Computed values

Compound; System; Functional; Remark; O-N bond length [Å]; Highest harmonic wavenumber of the defect's atoms, with the host held [cm-1]; Bader charge of that O [e]; Bader charge of that N [e]
N on O's site in amorphous InGaZnO4 of low density (4.75 g/cm³); charge +1, as N bonded to an O, with O bonded to Zn at 2.09 Å, In at 2.15 Å, and N bonded to Ga at 1.89 Å, In at 2.16 Å, In at 2.26 Å; r²SCAN; a learned potential made the glass; 1.510; 796; -0.85; -0.92